DFT results

| Crystal | Space group | Theory | Result |
|---|---|---|---|
| Ba1 Ge1 H1 Sc1 | P-6m2, #187 | GGA-PBEsol | shear modulus (Hill average) 28.18 GPa; Young's modulus (Hill average) 71.15 GPa; Poisson's ratio (Hill average) 0.262; longitudinal speed of sound in a polycrystal 4.250 km/s; transverse speed of sound in a polycrystal 2.413 km/s; elastic Debye temperature 285.3 K |
| ordered YSb0.25P0.75 | Pm-3m, #221 | GGA-PBEsol | shear modulus (Hill average) 53.92 GPa; Young's modulus (Hill average) 132.8 GPa; highest zone-centre vibration of the computed cell 246.7 cm⁻¹; energy of mixing from YSb and YP in the Fm-3m structure 91.74 meV/atom; Poisson's ratio (Hill average) 0.232; longitudinal speed of sound in a polycrystal 5.562 km/s |
| La1 Nb2 O8 Y1 | C2, #5 | GGA-PBEsol | shear modulus (Hill average) 61.26 GPa; Young's modulus (Hill average) 160.7 GPa; highest zone-centre vibration of the computed cell 793.8 cm⁻¹; energy of mixing from LaNbO4 and YNbO4 in the C2/c structure 11.38 meV/atom; Poisson's ratio (Hill average) 0.312; longitudinal speed of sound in a polycrystal 6.189 km/s |
| C2 Hf1 Ta1 V1 | R3m, #160 | PET-OMAD-S (machine-learned potential) | shear modulus (Hill average) 130.6 GPa; Young's modulus (Hill average) 323.5 GPa; elastic constant C11 396.9 GPa; elastic constant C12 99.43 GPa; elastic constant C13 117.3 GPa; elastic constant C33 395.7 GPa |